Simulation summary

According to r2SCAN+rVV10, initially bare Au(100), after adsorbing 8.9 H per nm² (1.34 nm² cell) (remark: from a provisional projection) has a mean H-Au ICOHP for added H bonded to 2 Au of -2.04 eV and an avg. H-Au bond order from ICOBI, added H on 2 Au of 0.29.